First-principles data

PBEsol run on Fe3Zn4 in C2/m finished: ρ = 8.314 g/cm3, average distance from each atom to its closest neighbor = 2.552 Å, lattice constant a = 8.262 Å, unit-cell edge length b = 3.593 Å, lattice parameter c = 5.847 Å, conventional unit-cell parameter β = 99.12 degrees
PBE run on Tl₂ZnCl₄ (thallium tetrachlorozincate) in P2₁ finished: ρ = 4.564 g/cm3, average distance from each atom to its closest neighbor = 2.553 Å, lattice constant a = 7.184 Å, unit-cell edge length b = 7.325 Å, lattice parameter c = 9.009 Å, conventional unit-cell parameter β = 109.0 degrees